compound & symmetry & system & method & remark & result \\
\hline
Ag$_7$Cu$_3$ & C2/m & - & MACE-MPA-0 (machine-learned potential) & - & modulus of rigidity (Hill average) 27.75 GPa; VRH-averaged elastic modulus E 75.55 GPa; ν$_{VRH}$ 0.361; speed of sound (longitudinal, polycrystalline) 3.638 km/s; polycrystalline shear wave velocity 1.696 km/s; Θ$_D$ (elastic) 224.4 K \\
HfTiZr4Ga4 & P4/m & - & rVV10 & doubtful: it includes the strain energy of another functional's geometry & formation energy from the elements -0.46 eV per atom \\
Ti$_4$Mn$_3$Rh & P4/mmm & -3% uniaxial strain along [110] & DFT (r2SCAN) & - & V/N 13.3 Å³ per atom \\
NbMoTe4 & P-3m1 & - & GAM & - & computed E$_{gap}$ 0.00 eV \\
Li$_2$MgCdN$_2$ & R3m & on the lattice of Li2MgZnN2 & DFT (PBEsol) & - & average nearest-neighbor distance ⟨d$_{NN}$⟩ 2.059 Å; mean Cd-site bond distance (CN = 10) 2.356 Å \\
PbZnSSe & R-3m & - & DFT (PBEsol) & - & average DOS within approximately ±0.2 eV of the Fermi level 0.038 states/eV per atom \\
NiCu$_2$ & P-3m1 & - & LAK & - & formation energy from the elements 0.06 eV per atom \\
ScBiO$_4$ & Cmmm & +1% biaxial strain in the (010) plane, other dimensions held & MN12-SX & - & computed minimum vertical band gap 1.965 eV; median photon energy of the optical transitions 8.190 eV \\
IrPt$_4$Ni$_3$ & I4/mmm & - & BEEF-vdW & - & computed E$_{gap}$ 0.00 eV \\
Sc$_2$Ni$_9$Ga & P4/mmm & - & DFT (r2SCAN) & - & net magnetic moment μ 0.18 μ_B/atom \\
ZrSnSi2O8 & I-4 & -3% biaxial strain in the (001) plane & DFT (r2SCAN) & - & median photon energy of the optical transitions 10.78 eV; energy relative to the unstrained structure 28.29 meV atom⁻¹; mean biaxial stress (tension positive) -15.33 GPa \\
La$_2$Ni$_2$O$_5$ & Pbam & - & DFT (r2SCAN) & doubtful: two programs disagree under PBEsol & average DOS within approximately ±0.4 eV of the Fermi level 0.259 states/eV per atom \\
tetragonal CaTiO$_3$ perovskite & - & +1.5% uniaxial strain along [110] & DFT (PBEsol) & doubtful & hole effective mass (harmonic mean over directions) 2.061 mₑ \\
TiWMn4 & F-43m & - & hybrid DFT (HSE06) & - & computed E$_{gap}$ 0.00 eV \\
V$_{15}$Fe & Cmmm & - & DFT (r2SCAN) & - & V/N 13.0 Å³ per atom \\
Te & Pm-3m & - & DFT-LDA & - & average DOS within approximately ±0.2 eV of the Fermi level 0.577 states/eV per atom; ⟨v$_F$⟩ 15.46 10⁵ m/s \\
LiZrRhSi & F-43m & - & WC & - & elastic stiffness constant C$_{44}$ 98.07 GPa; ν$_{VRH}$ 0.292; speed of sound (longitudinal, polycrystalline) 6.189 km/s; polycrystalline shear wave velocity 3.354 km/s; Θ$_D$ (elastic) 457.6 K \\
Sn4B2TeSe & P-6m2 & - & HSE12 & - & computed E$_{gap}$ 0.00 eV \\
Y4IrSe3 & Cmmm & on the lattice of Y4IrS3 & DFT (r2SCAN) & - & average DOS within approximately ±0.2 eV of the Fermi level 0.589 states/eV per atom \\
MoAsF$_6$ & R-3 & - & HSE06+BSE & - & E$_b$^exc of the direct-exciton ground state 3.198 eV; excitation energy of the lowest-lying bright excitonic state 3.023 eV; strong-absorption edge at α = 10 × 10⁴ cm⁻¹ 2.997 eV \\
Nb$_3$SiC & Cmcm & - & DFT (r2SCAN) & - & V/N 14.4 Å³ per atom \\
Ti6CuRhPt4 & Cmmm & - & PET-OMAD-S (machine-learned potential) & - & ΔE relative to the I4/mmm configuration 3.653 meV atom⁻¹ \\
Ca$_4$AuO$_5$ & I4/m & - & DFT (r2SCAN) & - & average DOS within approximately ±0.2 eV of the Fermi level 0.447 states/eV per atom \\
CuMoO$_4$ & Cmcm & +2.4% uniaxial strain along [100] & hybrid DFT (HSE06) & - & distance from oxygen to the furthest atom in its first coordination sphere 2.010 Å; average lateral strain -0.852 % \\